DFT results

formula, symmetry, system, method, remark, result
intermetallic ZrNbZn, I4mm, -, PBEsol+DMFT, -, highest long-lived on-site d-electron moment in the paramagnetic (PM) phase 0.152 Bohr magnetons; max. instantaneous d moment 1.771 Bohr magnetons; QP mass enhancement 1.077
indium gallium telluride InGaTe₃, Cmc2₁, -, HSE06+D3(BJ), -, lowest zone-center optical phonon frequency (negative if imaginary) 28.38 cm⁻¹
MgCdZn2S4, Amm2, -, r2SCAN, without LO-TO splitting, highest Γ-point phonon frequency 367 cm⁻¹
WTaGeSi₃, P4mm, "+1.6% (100) biaxial strain, out-of-plane dimension fixed", PET-MAD-S 1.6 (machine-learned potential), -, ΔE vs. the undeformed cell 10.12 meV per atom; average in-plane stress (tensile positive) 6.849 GPa
intermetallic CoCuSn₄, P4/mmm, -, HSE03, -, lowest zone-center optical phonon frequency (negative if imaginary) 68.00 cm⁻¹
intermetallic TaAu₅, C2/m, -, r2SCAN, -, lowest zone-center optical phonon frequency (negative if imaginary) 33.47 cm⁻¹
FePt2Ni, P4/mmm, -1.5% uniaxial strain along [001], PBEsol, without LO-TO splitting, highest Γ-point phonon frequency 240 cm⁻¹
ScAgS2, P3m1, -, PET-MAD-S 1.6 (machine-learned potential), -, G_H 17.76 GPa; polycrystalline Young's modulus (Hill) 49.17 GPa; elastic stiffness coefficient c11 109.2 GPa; elastic stiffness coefficient c12 45.35 GPa; elastic stiffness coefficient c13 51.97 GPa; elastic stiffness coefficient c33 120.3 GPa
MnPd2Pb, Fm-3m, +2.4% biaxial strain in the (001) plane, PBEsol, -, lowest zone-center optical phonon frequency (negative if imaginary) 89.93 cm⁻¹
InGa5As5Sb, P3m1, -, r2SCAN, -, formation energy -0.36 eV atom⁻¹
intermetallic Zr₄AuIn₃, P4/mmm, -, r2SCAN, -, formation energy -0.47 eV atom⁻¹
intermetallic Nb₄Co, Fmmm, -, vdW-DF2, -, density of states within about 0.2 eV of the Fermi energy 1.411 states/eV per atom
In₃N₂P, I-4m2, -, HSE06, -, formation energy 0.08 eV atom⁻¹
MnBa₂TeO₆, Fm-3m, -, rVV10+SOC, not the ground state, magnetic moment per atom 0.50 Bohr magnetons per atom
MgScCu2, Fm-3m, +1% biaxial strain in the (111) plane, LDA, -, density of states within about 0.2 eV of the Fermi energy 0.730 states/eV per atom; Fermi-surface average of v_F 4.675 10⁵ m/s
intermetallic Nb₉Fe₂Ru, C2/m, -1% isotropic strain within the (001) plane, r2SCAN, -, cell volume per atom 16.1 Å³ per atom
intermetallic LaCu₂Al, R-3m, -, HSE06, -, cell volume per atom 20.1 Å³ per atom
intermetallic ZrVSn, P4/nmm, in the ZrTiSn lattice, optB88-vdW, -, density of states within about 0.2 eV of the Fermi energy 0.655 states/eV per atom
tin copper oxide Sn₃CuO₄, Amm2, -, vdW-DF3-opt2, -, calculated VBM–CBM gap 0.00 eV
rubidium gold hydride Rb₂AuH, R-3m, -, HSE06, -, calculated minimum direct band gap 2.932 eV
GaInBP₃, P3m1, -1% isotropic strain within the (0001) plane, MACE-MPA-0 (machine-learned potential), -, cell volume per atom 19.1 Å³ per atom
PtSe, R3m, +3% biaxial strain in the (0001) plane, PBEsol, -, density of states within about 0.2 eV of the Fermi energy 0.491 states/eV per atom; ΔE vs. the undeformed cell 17.51 meV per atom; average in-plane stress (tensile positive) 4.685 GPa
Ba3Se2Te, P-3m1, -, PET-OMAD-S (machine-learned potential), -, elastic stiffness coefficient c44 28.48 GPa; Poisson's ratio ν_H in the Hill approximation 0.268; longitudinal wave velocity of the polycrystalline aggregate 3.433 km s⁻¹; S-wave velocity of the polycrystalline material 1.932 km s⁻¹; Debye temperature from elastic wave velocities 191.4 K
lithium mercury lead oxide Li₂HgPbO₄, I-42m, -, PBEsol, -, elastic stiffness coefficient c33 42.69 GPa; elastic stiffness coefficient c44 24.31 GPa; Poisson's ratio ν_H in the Hill approximation 0.358; longitudinal wave velocity of the polycrystalline aggregate 3.146 km s⁻¹; S-wave velocity of the polycrystalline material 1.478 km s⁻¹; Debye temperature from elastic wave velocities 209.8 K
intermetallic TaNi₅, Cmmm, -, r2SCAN+rVV10, -, density of states within about 0.2 eV of the Fermi energy 0.789 states/eV per atom
AgZn2I5, P1, at 4.5 GPa, DSH, -, calculated minimum direct band gap 3.822 eV
Al₂ZnSeTe₃, P1, -, PBEsol, -, effective mass of electrons 0.21 mₑ
fct PtFe, -, -, EAM (force field), without LO-TO splitting, highest Γ-point phonon frequency 232 cm⁻¹
TiZnTeO₆, P312, -, PBEsol, -, calculated VBM–CBM gap 1.97 eV
TiNaRb₂OF₅, I4mm, -, r2SCAN+D3(BJ), -, directionally averaged hole effective mass (harmonic mean) 3.854 mₑ; highest Gamma-point phonon wavenumber of the calculated cell 882.8 cm⁻¹
Si₅C₂Ge₃, R3m, under an applied pressure of 2 GPa, HSE12s, -, density of states within about 0.2 eV of the Fermi energy 0.083 states/eV per atom
Ca3Al2As4, C2/c, "+2.4% biaxial strain in the (010) plane, other dimensions held", DSH, -, calculated VBM–CBM gap 1.98 eV